DFT results

Cs1 Li1 O6 P2 [Fdd2]; r²SCAN; electron density-of-states effective mass 0.51 m0; effective DOS Nc (T = 300 K) 9.1e+18 cm⁻³; energy offset of the second conduction band from the first 1.23 eV; effective hole mass 38 m0; valence-band density-of-states effective mass 14 m0; valence-band effective DOS at 300 K 1.3e+21 cm⁻³
PbFCl-type LaSF; r²SCAN; electron density-of-states effective mass 0.54 m0; effective DOS Nc (T = 300 K) 9.9e+18 cm⁻³; energy offset of the second conduction band from the first 1.19 eV; effective hole mass 1.4 m0; valence-band density-of-states effective mass 2.2 m0; valence-band effective DOS at 300 K 8e+19 cm⁻³
Ca2 Mn1 Np1 O6 [R-3]; r²SCAN+U; electron density-of-states effective mass 1.7 m0; effective DOS Nc (T = 300 K) 5.7e+19 cm⁻³; energy separation to the next conduction band of the same spin 0.16 eV; separation between Ec↑ and Ec↓ 0.33 eV; effective hole mass 2.4 m0; valence-band density-of-states effective mass 3.4 m0
In1 Mo2 O8 Rb1 [Pnma]; r²SCAN; electron density-of-states effective mass 10 m0; effective DOS Nc (T = 300 K) 7.9e+20 cm⁻³; energy offset of the second conduction band from the first 0.00 eV; effective hole mass 7.7 m0; valence-band density-of-states effective mass 11 m0; valence-band effective DOS at 300 K 9.4e+20 cm⁻³
Al2GeBr8 [C2/m]; r²SCAN+rVV10; electron density-of-states effective mass 2.3 m0; effective DOS Nc (T = 300 K) 8.6e+19 cm⁻³; energy offset of the second conduction band from the first 0.00 eV; effective hole mass 3.7 m0; valence-band density-of-states effective mass 6.9 m0; valence-band effective DOS at 300 K 4.5e+20 cm⁻³
KCaAlH6 [P312]; r²SCAN; electron density-of-states effective mass 0.60 m0; effective DOS Nc (T = 300 K) 1.2e+19 cm⁻³; energy offset of the second conduction band from the first 1.82 eV; effective hole mass 2.6 m0; valence-band density-of-states effective mass 3.4 m0; valence-band effective DOS at 300 K 1.6e+20 cm⁻³
F6 K1 Rb3 [C2/m]; r²SCAN; electron density-of-states effective mass 20 m0; effective DOS Nc (T = 300 K) 2.3e+21 cm⁻³; energy separation to the next conduction band of the same spin 4.58 eV; effective hole mass 3.9 m0; valence-band density-of-states effective mass 18 m0; valence-band effective DOS at 300 K 2e+21 cm⁻³
Cu3 Mn2 O8 [P-1]; r²SCAN+U; electron density-of-states effective mass 6.5 m0; effective DOS Nc (T = 300 K) 4.1e+20 cm⁻³; energy separation to the next conduction band of the same spin 0.08 eV; effective hole mass 4.7 m0; valence-band density-of-states effective mass 7.3 m0; valence-band effective DOS at 300 K 4.9e+20 cm⁻³